Simulation summary

We ran DFT-r2SCAN on a (010)-oriented Al3TaTi2 surface (No. 65) (11.9 Å film) and found that its density of states within about 0.2 eV of the Fermi level is 0.675 states/eV per atom.
When Co2Ir3 (No. 166) is calculated with DFT-PBEsol, the density of states within about 0.2 eV of the Fermi level is 1.179 states/eV per atom, the spin polarisation near the Fermi level is -13.66 %, the shear modulus (Hill average) is 194.7 GPa, the Young's modulus (Hill average) is 484.5 GPa, the elastic constant C11 is 635.7 GPa and the elastic constant C12 is 192.5 GPa.
We ran DFT-r2SCAN on a (110)-oriented Zn2NiCo surface (No. 225) (8.0 Å film) and found that its density of states within about 0.2 eV of the Fermi level is 0.510 states/eV per atom, its spin polarisation near the Fermi level is -24.68 % and its largest spin moment on one atom is 1.646 μB.
We ran DFT-r2SCAN on the (110) surface of Cr5Al (P4/mmm) (6.1 Å film) (remark: doubtful) and found that its density of states within about 0.2 eV of the Fermi level is 0.591 states/eV per atom, its spin polarisation near the Fermi level is 13.11 % and its largest spin moment on one atom is 3.369 μB.